(11-21) hexagonal AcRh3B2 surface [P6/mmm]
functional: r2SCAN meta-GGA
E_surf: 1.38 J m-2

(103) tetragonal Ce2AsN2 surface [I4/mmm]
functional: r2SCAN meta-GGA
E_surf: 0.35 J m-2

La3Mg3Ni2Ag [P-62m], (20-21) surface, no spin
functional: r2SCAN meta-GGA
E_surf: 0.91 J m-2

(211) tetragonal K2Au surface [I4/mcm]
functional: GGA-PBE
E_surf: 0.13 J m-2